According to Stillinger-Weber (force field), Cd2Hg2SeTe3 in #156 has a volume of 32.4 Å³ per atom.
According to TASK, Cd2Mg2SeTe3 in #156 (+1.5% shear, axes [1-100] and [11-20]) has a computed band gap of 2.69 eV.
According to DFT (PBEsol), Pt5Au in #123 (under biaxial strain of +2.4% in the (001) plane) has a density of states within about 0.2 eV of the Fermi level of 1.439 states/eV per atom and a mean in-plane stress, positive in tension of 3.256 GPa.
At the r2SCAN meta-GGA level, Zn3Se2Te in #21 shows an electron effective mass of 0.09 electron masses.
According to rVV10, HgGaF4 in #2 has a formation energy of -2.16 eV per atom.
At the DFT (PBEsol) level, Nb4AuC2S in #187 shows a phonon-limited resistivity at 300 K of 37.2 μΩ cm.
According to DFT (PBEsol), TiWInC in #187 (remark: without LO-TO splitting) has a highest zone-center phonon of 696 cm⁻¹.
According to AM05, Sr2CdO3 in #44 (under biaxial strain of +2.4% in the (001) plane) has a volume of 16.3 Å³ per atom.
According to HSE06 hybrid DFT, HfRh4Zn2Si in P4/mmm has a computed band gap of 0.00 eV.
At the DFT (PBEsol) level, InAl4P2Sb3 in #8 (remark: doubtful) shows a mean electronic relative permittivity of 11.85 and a long-wavelength refractive index (mean over directions) of 3.443.
According to r2SCAN meta-GGA, Ag2LiInBr2Cl4 in #1 (lattice parameters set to Na2LiInBr2Cl4 values) has a lowest optical phonon at the zone centre (negative if imaginary) of 30.78 cm⁻¹, a mean electronic relative permittivity of 3.454 and a long-wavelength refractive index (mean over directions) of 1.858.
At the DFT (PBEsol) level, Co2STe in #115 shows a formation energy of -0.23 eV per atom.